Computed values

Q: What does DFT-LDA give for the (010) surface of Al3InSb4 in Cm, No. 8 (8.9 Å film)?
A: The E_vac − E_VBM is 4.89 eV.

Q: What does DFT (PBEsol) give for the (11-20) surface of ErCsS2 in R-3m, No. 166 (4.0 Å film) (remark: doubtful: the run may have ended in a false, metastable or unconverged electronic or spin state)?
A: The E_vac − E_VBM is 4.87 eV.

Q: What does DFT-LDA give for an atomically thin sheet of SnMgSi2O6 in R3, No. 146 (3 layers) (remark: doubtful)?
A: The E_vac − E_VBM is 3.12 eV.

Q: What does TASK give for an atomically thin sheet of copper aluminum telluride (CuAlTe2) in Pm, No. 6 (2 layers)?
A: The E_vac − E_VBM is 4.58 eV.